{"compound": "NdN", "space_group": "Fm-3m", "expt.": "saturation moment per atom 1.55 μB (NaCl type, 0 K)", "method": "DFT-PBE", "magnetization M [μB/atom]": 1.49}